Relaxed structures from a DFT study of these cases:
- HfCl4 adsorbed on a full inhibitor layer of bis(dimethylamino)dimethylsilane (bound by SiMe2(NMe2)2 → SiC4H12N* + C2H6N*; 1.3 per nm²) on bare cubic TaN(100), distorted
- the reaction HfCl4 → HfCl3* + Cl* at a full inhibitor layer of bis(dimethylamino)dimethylsilane (bound by SiMe2(NMe2)2 → SiC4H12N* + C2H6N*; 1.3 per nm²) on bare cubic TaN(100), distorted
- the reaction [C2H6N]* + HfCl4 → Cl* + [C2H6N]HfCl3 at a full inhibitor layer of bis(dimethylamino)dimethylsilane (bound by SiMe2(NMe2)2 → SiC4H12N* + C2H6N*; 1.3 per nm²) on bare cubic TaN(100), distorted
- HfCl4 adsorbed on a full inhibitor layer of bis(dimethylamino)dimethylsilane (bound by SiMe2(NMe2)2 → SiC4H12N* + C2H6N*; 1.3 per nm²), less one molecule per cell, on bare cubic TaN(100), distorted
- the reaction HfCl4 → HfCl3* + Cl* at a full inhibitor layer of bis(dimethylamino)dimethylsilane (bound by SiMe2(NMe2)2 → SiC4H12N* + C2H6N*; 1.3 per nm²), less one molecule per cell, on bare cubic TaN(100), distorted

They can include metastable forms and reference structures, such as a clean host or a free molecule. Learned potentials proposed many of the starting structures, and made any amorphous part.

A slab (C10ClH30N51Si2Ta48), relaxed in r2SCAN+rVV10 with the first 32 atoms held:
142
Lattice="12.4087 0 0 0 12.4087 0 0 0 25" pbc="T T F"
N 0 0 6
N 3.102 0 6
N 6.204 0 6
N 9.306 0 6
Ta 1.551 1.551 6
Ta 4.653 1.551 6
Ta 7.755 1.551 6
Ta 10.858 1.551 6
N 0 3.102 6
N 3.102 3.102 6
N 6.204 3.102 6
N 9.306 3.102 6
Ta 1.551 4.653 6
Ta 4.653 4.653 6
Ta 7.755 4.653 6
Ta 10.858 4.653 6
N 0 6.204 6
N 3.102 6.204 6
N 6.204 6.204 6
N 9.306 6.204 6
Ta 1.551 7.755 6
Ta 4.653 7.755 6
Ta 7.755 7.755 6
Ta 10.858 7.755 6
N 0 9.306 6
N 3.102 9.306 6
N 6.204 9.306 6
N 9.306 9.306 6
Ta 1.551 10.858 6
Ta 4.653 10.858 6
Ta 7.755 10.858 6
Ta 10.858 10.858 6
Ta 9.166 0.016 8.12
N 4.692 1.346 8.103
N 10.87 1.368 8.138
N 1.566 1.716 8.101
N 7.747 1.721 8.122
Ta 9.446 3.063 8.112
N 1.604 4.443 8.093
N 7.762 4.506 8.142
N 4.585 4.806 8.088
N 10.823 4.817 8.129
Ta 9.162 6.241 8.106
N 4.577 7.592 8.126
N 10.88 7.597 8.149
N 1.613 7.926 8.141
Ta 9.474 9.279 8.117
N 1.594 10.708 8.082
N 7.786 10.679 8.13
N 10.865 11 8.136
N 4.663 11.074 8.091
Ta 2.933 0.024 8.15
Ta 3.298 3.048 8.153
Ta 12.314 3.101 8.219
Ta 0.136 6.212 8.192
Ta 2.88 6.18 8.159
Ta 6.245 6.195 8.23
N 7.735 7.927 8.156
Ta 6.066 9.306 8.225
Ta 3.286 9.359 8.152
Ta 0.161 12.393 8.238
Ta 6.374 0.006 8.281
Ta 6.055 3.102 8.254
Ta 12.348 9.299 8.262
Ta 1.416 1.636 10.212
Ta 4.751 1.571 10.2
Ta 10.98 1.676 10.239
Ta 10.989 4.545 10.23
Ta 1.432 4.561 10.206
Ta 7.652 4.754 10.218
Ta 4.778 7.673 10.23
Ta 10.977 10.745 10.231
Ta 4.729 10.768 10.192
Ta 7.671 10.928 10.217
N 3.09 0.011 10.315
N 9.313 3.135 10.326
Ta 4.752 4.699 10.306
N 3.047 6.22 10.314
N 9.317 6.201 10.3
Ta 7.631 7.65 10.259
Ta 1.411 7.902 10.252
N 9.284 9.295 10.314
Ta 1.475 10.834 10.313
N 9.358 12.353 10.302
Ta 7.687 1.446 10.355
N 3.126 3.113 10.379
Ta 10.951 7.853 10.444
N 3.147 9.251 10.405
N 12.356 0.022 10.54
N 6.277 3.105 10.541
N 12.405 6.199 10.495
N 6.253 9.294 10.636
N 6.09 12.357 10.626
N 0.017 3.107 10.95
N 6.263 6.225 11.274
N 0.039 9.385 11.289
N 10.57 7.64 12.548
H 8.424 7.512 12.557
N 4.589 4.612 12.693
H 10.334 5.512 12.726
N 1.654 10.999 12.69
H 2.183 0.624 12.815
Cl 7.967 1.347 12.792
H 3.032 6.049 12.781
H 9.107 9.13 12.798
H 3.747 11.26 12.79
H 0.435 0.313 12.928
H 4.046 2.585 12.868
H 2.504 4.361 12.887
Si 5.95 5.795 12.924
H 3.213 9.569 12.86
H 5.801 2.878 12.976
H 11.971 6.135 12.993
C 9.29 8.078 13.018
Si 0.298 9.782 12.965
C 10.916 6.368 13.144
H 7.774 4.083 13.216
C 3.28 5.074 13.195
C 2.979 10.58 13.185
H 10.801 11.426 13.215
C 1.417 12.356 13.216
C 4.821 3.262 13.252
H 1.662 7.768 13.548
H 4.523 7.763 13.504
C 7.357 4.927 13.778
C 11.33 10.692 13.834
C 5.378 7.245 13.949
H 8.165 5.634 13.974
H 6.193 7.971 14.02
H 9.17 7.916 14.102
C 0.987 8.449 14.075
H 10.713 6.364 14.226
H 10.595 9.976 14.199
H 4.739 3.274 14.345
H 3.272 5.122 14.29
H 3.027 10.632 14.279
H 1.502 12.373 14.31
H 0.17 7.854 14.483
H 7.031 4.521 14.741
H 11.726 11.233 14.698
H 1.545 8.883 14.909
H 5.1 6.947 14.964

A slab (C6Cl4H18HfN50SiTa48), relaxed in r2SCAN+rVV10 with the first 32 atoms held:
128
Lattice="12.4087 0 0 0 12.4087 0 0 0 22.5" pbc="T T F"
N 0 0 6
N 3.102 0 6
N 6.204 0 6
N 9.306 0 6
Ta 1.551 1.551 6
Ta 4.653 1.551 6
Ta 7.755 1.551 6
Ta 10.858 1.551 6
N 0 3.102 6
N 3.102 3.102 6
N 6.204 3.102 6
N 9.306 3.102 6
Ta 1.551 4.653 6
Ta 4.653 4.653 6
Ta 7.755 4.653 6
Ta 10.858 4.653 6
N 0 6.204 6
N 3.102 6.204 6
N 6.204 6.204 6
N 9.306 6.204 6
Ta 1.551 7.755 6
Ta 4.653 7.755 6
Ta 7.755 7.755 6
Ta 10.858 7.755 6
N 0 9.306 6
N 3.102 9.306 6
N 6.204 9.306 6
N 9.306 9.306 6
Ta 1.551 10.858 6
Ta 4.653 10.858 6
Ta 7.755 10.858 6
Ta 10.858 10.858 6
Ta 9.183 0.042 8.122
N 4.608 1.393 8.102
N 7.745 1.733 8.113
N 1.538 1.757 8.1
Ta 3.277 3.119 8.15
Ta 9.446 3.102 8.105
N 1.526 4.446 8.107
N 7.736 4.508 8.142
N 4.634 4.834 8.095
N 10.85 4.822 8.122
Ta 2.921 6.151 8.137
Ta 9.139 6.214 8.131
N 4.6 7.577 8.087
N 1.635 7.915 8.113
N 7.747 7.929 8.129
Ta 9.457 9.28 8.105
N 1.614 10.683 8.085
N 7.793 10.7 8.145
N 10.855 11.006 8.137
N 4.601 11.072 8.1
Ta 2.895 0.033 8.159
Ta 6.287 0.001 8.219
N 10.861 1.401 8.151
Ta 6.038 3.127 8.223
Ta 0.142 6.206 8.226
N 10.865 7.58 8.154
Ta 3.32 9.338 8.155
Ta 6.075 9.313 8.197
Ta 12.365 9.303 8.226
Ta 0.154 12.407 8.207
Ta 12.243 3.073 8.328
Ta 6.294 6.209 8.27
Ta 7.629 1.422 10.213
Ta 1.458 1.526 10.198
Ta 4.78 1.461 10.217
Ta 10.947 4.582 10.216
Ta 1.469 4.714 10.21
Ta 4.714 7.722 10.203
Ta 1.417 7.807 10.222
Ta 10.969 7.836 10.242
Ta 10.969 10.743 10.215
Ta 4.781 10.953 10.218
Ta 7.615 10.968 10.242
N 3.123 3.085 10.304
N 9.255 3.112 10.267
Ta 4.738 4.693 10.289
Ta 7.659 4.736 10.322
N 9.343 6.219 10.323
Ta 7.683 7.702 10.3
N 3.145 9.3 10.333
N 9.301 9.313 10.315
Ta 1.457 10.776 10.301
N 3.05 6.256 10.39
N 3.068 12.39 10.375
N 9.303 12.388 10.35
Ta 10.921 1.669 10.535
N 6.231 3.065 10.487
N 6.218 9.331 10.538
N 12.346 12.401 10.478
N 12.358 6.208 10.641
N 0.12 3.149 10.676
N 6.187 0.004 10.954
N 6.095 6.325 11.066
N 12.319 9.255 11.248
N 10.815 1.755 12.559
H 9.174 0.424 12.699
N 1.577 10.847 12.684
H 3.309 9.617 12.83
H 0.146 0.005 12.928
H 1.843 0.523 12.893
Cl 4.498 4.419 12.918
Cl 8.015 4.442 12.909
Cl 8.088 7.871 12.932
Si 0.372 9.505 12.9
H 3.608 11.368 12.923
H 0.057 2.991 13
Hf 6.275 6.17 13.01
H 2.053 7.618 12.995
C 2.929 10.558 13.216
C 1.154 12.15 13.244
C 9.729 1.138 13.308
C 11.563 2.605 13.469
C 1.211 7.992 13.591
H 10.81 10.871 13.563
H 9.025 1.894 13.685
H 0.475 7.185 13.654
H 10.957 3.461 13.807
C 11.377 10.041 13.993
H 10.683 9.203 14.109
H 10.118 0.605 14.189
Cl 4.863 7.639 14.251
H 2.917 10.513 14.311
H 1.208 12.137 14.338
H 11.85 2.047 14.373
H 1.61 8.168 14.594
H 11.71 10.344 14.989

A slab (C6Cl4H18HfN50SiTa48), relaxed in r2SCAN+rVV10 with the first 32 atoms held:
128
Lattice="12.4087 0 0 0 12.4087 0 0 0 22.5" pbc="T T F"
N 0 0 6
N 3.102 0 6
N 6.204 0 6
N 9.306 0 6
Ta 1.551 1.551 6
Ta 4.653 1.551 6
Ta 7.755 1.551 6
Ta 10.858 1.551 6
N 0 3.102 6
N 3.102 3.102 6
N 6.204 3.102 6
N 9.306 3.102 6
Ta 1.551 4.653 6
Ta 4.653 4.653 6
Ta 7.755 4.653 6
Ta 10.858 4.653 6
N 0 6.204 6
N 3.102 6.204 6
N 6.204 6.204 6
N 9.306 6.204 6
Ta 1.551 7.755 6
Ta 4.653 7.755 6
Ta 7.755 7.755 6
Ta 10.858 7.755 6
N 0 9.306 6
N 3.102 9.306 6
N 6.204 9.306 6
N 9.306 9.306 6
Ta 1.551 10.858 6
Ta 4.653 10.858 6
Ta 7.755 10.858 6
Ta 10.858 10.858 6
Ta 9.183 0.04 8.123
N 4.616 1.388 8.103
N 7.747 1.732 8.112
N 1.539 1.756 8.096
Ta 3.28 3.11 8.148
Ta 9.447 3.102 8.104
N 1.533 4.446 8.107
N 7.736 4.506 8.142
N 4.628 4.83 8.098
N 10.852 4.822 8.122
Ta 2.919 6.155 8.135
Ta 9.137 6.21 8.13
N 4.6 7.579 8.088
N 1.633 7.917 8.115
N 7.752 7.928 8.13
Ta 9.46 9.284 8.105
N 1.612 10.686 8.086
N 7.793 10.698 8.145
N 10.858 11.009 8.137
N 4.608 11.072 8.1
Ta 0.156 -0.001 8.21
Ta 2.9 0.034 8.158
Ta 6.293 0 8.224
N 10.861 1.401 8.152
Ta 6.038 3.124 8.223
Ta 0.142 6.205 8.226
N 10.862 7.578 8.152
Ta 3.317 9.341 8.154
Ta 6.077 9.313 8.2
Ta 12.364 9.304 8.227
Ta 12.246 3.072 8.329
Ta 6.29 6.206 8.271
Ta 7.632 1.422 10.213
Ta 1.459 1.525 10.197
Ta 4.776 1.464 10.217
Ta 10.945 4.583 10.214
Ta 1.466 4.713 10.209
Ta 4.716 7.721 10.202
Ta 1.417 7.81 10.223
Ta 10.967 7.837 10.24
Ta 10.966 10.745 10.216
Ta 4.775 10.943 10.216
Ta 7.618 10.96 10.243
N 3.124 3.087 10.301
N 9.254 3.115 10.263
Ta 4.742 4.693 10.291
Ta 7.659 4.734 10.321
N 9.342 6.216 10.322
Ta 7.681 7.698 10.299
N 3.145 9.297 10.339
N 9.299 9.314 10.315
Ta 1.455 10.777 10.302
N 3.049 6.254 10.386
N 3.067 12.391 10.376
N 9.304 12.388 10.351
Ta 10.922 1.672 10.537
N 6.229 3.063 10.49
N 6.216 9.327 10.543
N 12.344 12.403 10.478
N 12.356 6.209 10.638
N 0.121 3.149 10.676
N 6.184 0 10.934
N 6.096 6.326 11.073
N 12.311 9.258 11.249
N 10.81 1.765 12.559
H 9.266 0.326 12.707
N 1.57 10.845 12.687
H 3.311 9.629 12.837
H 1.815 0.523 12.902
Cl 4.504 4.413 12.921
Cl 8.018 4.432 12.908
H 2.061 7.6 12.944
Cl 8.099 7.861 12.935
Si 0.377 9.492 12.9
H 3.596 11.381 12.929
H 0.124 12.399 12.931
H 12.367 3.121 12.983
Hf 6.281 6.163 13.014
C 2.923 10.568 13.223
C 1.132 12.143 13.249
C 9.763 1.087 13.31
C 11.521 2.642 13.472
H 0.494 7.167 13.63
C 1.23 7.973 13.558
H 10.812 10.825 13.623
H 9.002 1.798 13.668
H 10.858 3.427 13.869
C 11.397 9.995 14.026
H 10.715 9.147 14.141
H 10.18 0.598 14.203
Cl 4.868 7.643 14.241
H 11.893 2.079 14.341
H 2.91 10.523 14.317
H 1.184 12.126 14.344
H 1.651 8.139 14.554
H 11.748 10.281 15.021

A slab (C6H18N50SiTa48), relaxed in r2SCAN+rVV10 with the first 32 atoms held:
123
Lattice="12.4087 0 0 0 12.4087 0 0 0 22.5" pbc="T T F"
N 0 0 6
N 3.102 0 6
N 6.204 0 6
N 9.306 0 6
Ta 1.551 1.551 6
Ta 4.653 1.551 6
Ta 7.755 1.551 6
Ta 10.858 1.551 6
N 0 3.102 6
N 3.102 3.102 6
N 6.204 3.102 6
N 9.306 3.102 6
Ta 1.551 4.653 6
Ta 4.653 4.653 6
Ta 7.755 4.653 6
Ta 10.858 4.653 6
N 0 6.204 6
N 3.102 6.204 6
N 6.204 6.204 6
N 9.306 6.204 6
Ta 1.551 7.755 6
Ta 4.653 7.755 6
Ta 7.755 7.755 6
Ta 10.858 7.755 6
N 0 9.306 6
N 3.102 9.306 6
N 6.204 9.306 6
N 9.306 9.306 6
Ta 1.551 10.858 6
Ta 4.653 10.858 6
Ta 7.755 10.858 6
Ta 10.858 10.858 6
Ta 9.176 0.046 8.124
N 4.597 1.388 8.107
N 10.868 1.396 8.139
N 7.738 1.732 8.119
N 1.542 1.761 8.098
Ta 9.445 3.088 8.114
N 1.527 4.446 8.114
N 7.752 4.491 8.137
N 4.63 4.833 8.1
N 10.837 4.817 8.131
Ta 2.911 6.154 8.127
Ta 9.148 6.214 8.111
N 4.603 7.569 8.112
N 1.628 7.913 8.113
N 7.748 7.938 8.143
Ta 9.446 9.283 8.118
N 1.611 10.675 8.084
N 7.787 10.705 8.146
N 10.849 11.007 8.131
N 4.588 11.064 8.096
Ta 2.881 0.029 8.158
Ta 6.277 0.003 8.218
Ta 3.28 3.12 8.153
Ta 6.04 3.106 8.2
Ta 0.135 6.202 8.219
Ta 6.293 6.21 8.239
N 10.854 7.578 8.16
Ta 3.321 9.316 8.173
Ta 6.061 9.32 8.19
Ta 12.358 9.3 8.229
Ta 0.153 12.406 8.209
Ta 12.248 3.078 8.329
Ta 7.628 1.439 10.215
Ta 1.462 1.524 10.197
Ta 4.781 1.477 10.223
Ta 10.941 4.57 10.228
Ta 1.466 4.692 10.216
Ta 4.758 4.715 10.216
Ta 7.623 4.761 10.234
Ta 4.763 7.678 10.227
Ta 7.633 7.652 10.241
Ta 1.417 7.805 10.222
Ta 10.961 7.829 10.247
Ta 10.962 10.732 10.21
Ta 4.777 10.939 10.214
Ta 7.616 10.964 10.243
N 9.246 3.113 10.318
Ta 1.451 10.763 10.302
N 9.298 12.384 10.345
N 3.135 3.097 10.35
N 3.059 6.233 10.386
N 9.298 6.213 10.357
N 3.145 9.293 10.354
N 9.292 9.298 10.357
N 3.073 12.389 10.367
Ta 10.913 1.668 10.504
N 12.347 12.397 10.476
N 6.22 3.106 10.552
N 12.356 6.199 10.63
N 6.231 9.306 10.554
N 0.112 3.136 10.682
N 6.178 -0.001 10.938
N 6.174 6.204 10.897
N 12.33 9.226 11.254
N 10.748 1.752 12.545
H 8.886 0.758 12.621
N 1.538 10.867 12.696
H 0.307 0.181 12.909
H 2.061 0.492 12.887
H 3.098 9.432 12.86
Si 0.182 9.678 12.902
H 3.619 11.124 12.924
H 10.787 11.421 13.034
H 0.16 2.679 13.061
C 9.465 1.502 13.175
C 2.839 10.419 13.237
C 1.275 12.219 13.238
H 8.863 2.425 13.255
C 11.558 2.549 13.445
H 11.133 3.558 13.598
H 1.548 7.702 13.577
C 11.104 10.548 13.619
H 10.264 9.847 13.654
C 0.704 8.261 13.99
H 12.276 7.561 14.076
H 9.593 1.112 14.196
H 2.821 10.403 14.333
H 1.308 12.212 14.334
H 11.615 2.078 14.438
H 11.289 10.903 14.637
H 0.974 8.59 14.997

A slab (C6Cl4H18HfN50SiTa48), relaxed in r2SCAN+rVV10 with the first 32 atoms held:
128
Lattice="12.4087 0 0 0 12.4087 0 0 0 22.5" pbc="T T F"
N 0 0 6
N 3.102 0 6
N 6.204 0 6
N 9.306 0 6
Ta 1.551 1.551 6
Ta 4.653 1.551 6
Ta 7.755 1.551 6
Ta 10.858 1.551 6
N 0 3.102 6
N 3.102 3.102 6
N 6.204 3.102 6
N 9.306 3.102 6
Ta 1.551 4.653 6
Ta 4.653 4.653 6
Ta 7.755 4.653 6
Ta 10.858 4.653 6
N 0 6.204 6
N 3.102 6.204 6
N 6.204 6.204 6
N 9.306 6.204 6
Ta 1.551 7.755 6
Ta 4.653 7.755 6
Ta 7.755 7.755 6
Ta 10.858 7.755 6
N 0 9.306 6
N 3.102 9.306 6
N 6.204 9.306 6
N 9.306 9.306 6
Ta 1.551 10.858 6
Ta 4.653 10.858 6
Ta 7.755 10.858 6
Ta 10.858 10.858 6
Ta 2.886 0.031 8.146
Ta 9.208 0.07 8.133
N 4.611 1.395 8.099
N 7.718 1.729 8.111
N 1.548 1.761 8.101
Ta 3.295 3.121 8.149
Ta 9.431 3.058 8.107
N 1.537 4.451 8.093
N 7.754 4.512 8.14
N 4.625 4.842 8.12
N 10.835 4.797 8.112
Ta 2.919 6.181 8.138
Ta 9.153 6.234 8.109
N 4.609 7.602 8.068
N 1.62 7.922 8.128
N 7.744 7.947 8.089
Ta 9.477 9.289 8.103
N 1.596 10.677 8.07
N 7.805 10.728 8.138
N 10.864 11.006 8.145
N 4.598 11.069 8.093
Ta 6.285 0.005 8.225
N 10.893 1.397 8.158
Ta 6.039 3.139 8.219
Ta 0.137 6.219 8.219
N 10.861 7.588 8.188
Ta 3.316 9.327 8.177
Ta 6.061 9.322 8.206
Ta 0.167 12.403 8.212
Ta 12.255 3.068 8.331
Ta 6.262 6.224 8.271
Ta 12.341 9.284 8.263
Ta 7.649 1.437 10.21
Ta 4.795 1.458 10.215
Ta 1.45 1.551 10.199
Ta 10.941 4.554 10.213
Ta 1.479 4.689 10.188
Ta 7.688 7.688 10.194
Ta 1.393 7.865 10.249
Ta 10.99 10.727 10.241
Ta 4.795 10.934 10.217
Ta 7.637 10.962 10.231
N 3.093 0.004 10.339
N 3.131 3.088 10.282
N 9.251 3.112 10.299
Ta 4.755 4.743 10.317
Ta 7.642 4.741 10.314
N 9.314 6.196 10.269
N 3.016 6.253 10.335
N 9.29 9.33 10.297
Ta 1.506 10.802 10.3
N 9.316 12.386 10.35
Ta 4.724 7.688 10.386
Ta 10.953 7.852 10.436
N 3.143 9.298 10.368
Ta 10.93 1.671 10.548
N 6.22 3.081 10.505
N 12.376 6.196 10.531
N 6.255 9.32 10.547
N 12.362 12.404 10.474
N 0.121 3.154 10.702
N 6.202 0.001 10.93
N 6.34 6.333 11.044
N 0.026 9.383 11.286
N 10.786 1.766 12.562
H 9.041 0.572 12.662
H 2.058 0.654 12.729
N 1.72 10.98 12.651
Cl 10.414 7.549 12.797
H 3.423 9.7 12.814
H 3.773 11.447 12.818
H 0.344 0.184 12.893
Cl 4.178 4.562 12.887
Cl 7.774 4.761 12.966
Hf 5.748 6.401 12.957
Si 0.461 9.684 12.958
H 0.106 2.871 13.055
H 2.14 7.829 13.061
C 9.578 1.32 13.247
C 3.075 10.671 13.161
C 1.364 12.322 13.157
H 8.903 2.166 13.449
C 11.552 2.594 13.481
H 10.975 11.188 13.512
H 11.011 3.52 13.735
C 1.324 8.207 13.694
H 0.599 7.404 13.836
C 11.567 10.44 14.049
H 9.824 0.864 14.216
H 1.482 12.372 14.245
H 3.093 10.685 14.256
H 11.725 2.059 14.426
H 10.884 9.673 14.409
Cl 6.195 8.133 14.479
H 1.774 8.445 14.662
H 12.02 10.943 14.909
